r2SCAN gives an O atom (bonded to 1 In, 1 Ga and 2 Zn; 2.89 Å from the defect) at interstitial H (charge -1; as a hydroxyl; nearest metals Ga at 2.5 Å, Zn at 2.5 Å, Ga at 2.9 Å, Zn at 2.9 Å and Zn at 3.2 Å) in amorphous InGaZnO4 of low density (4.75 g/cm³) (remark: such values missed their lab check; a learned potential made the glass; metals trap two of the electrons, and in HSE06 such forms are almost never as stable as charge +1; includes a lasting rearrangement of the glass) a C_Q(¹⁷O) of -2.68 MHz and a η (EFG) of 0.67.